Computed values

crystal	space group	measured	method	remark	E_form [eV/atom]
AuLi2Zn	F-43m	-	PET-OMat-S (machine-learned potential)	-	-0.46
NaHTe	P2₁/m	-	DFT (r2SCAN)	-	-0.49
LaAgCuZn3	P-6m2	-	DFT-PBEsol	-	-0.28
strontium carbonate	R3m	SrCO3 (Pnma): formation enthalpy = -1220.1 kJ/mol (298 K)	RPA@r2SCAN	-	-2.43
Rb₂AcYS₄	P2/m	-	SevenNet-l3i5 (machine-learned potential)	-	-1.85
silver dicyanamide	Cmcm	-	rVV10	doubtful: it relaxed to a cell whose proportions differ from the given one's by over 8%	0.32
Ag₂Bi₂SeTe₃	C2/m	-	hybrid DFT (HSE06)	-	-0.20
HfV₂B₆	P6/mmm	-	optB86b-vdW	-	-0.79
In3Bi2	P-3m1	-	DFT-PBEsol	-	0.05
ZrGe	Pnma	-	DFT (LDA)	doubtful: it includes the strain energy of another functional's geometry	-0.91
Sr₂Zn₃NiSi₄N₂	C222	-	DFT (LDA)	doubtful: it includes the strain energy of another functional's geometry	-0.69
Y₃Si₂	P4/mbm	-	hybrid DFT (HSE06)	-	-0.81
ordered Cs₁.₅Li₁.₅Sb	R3̄m	-	hybrid DFT (HSE06)	-	-0.56
ScYInGa	P4mm	-	DFT (r2SCAN)	-	-0.60
LuCo₄Au	F4̄3m	-	DFT-PBEsol	-	-0.18
Cs4Zn4As3P	Imm2	-	DFT-PBEsol	-	-0.41
Si13C	I-4m2	-	DFT (LDA)	-	0.13
CuCdHgAs2O8	P1	-	DFT (LDA)	doubtful: it includes the strain energy of another functional's geometry	-1.07
TiNb₃W₂Al₂	I4mm	-	optB88-vdW	doubtful: it includes the strain energy of another functional's geometry	-0.18
ordered Cd₀.₅Zn₀.₅O	P6₃/mmc	-	DFT-PBEsol	-	-1.03
Cu₃In	P6₃/mmc	-	LAK	doubtful: it includes the strain energy of another functional's geometry	0.03
CsK₂In₂I₅	C2/m	-	N12	-	-1.00
In₃AsS₂	Immm	-	DFT (r2SCAN)	-	-0.50
InBiTe₂	R3m	-	DFT (LDA)	-	-0.18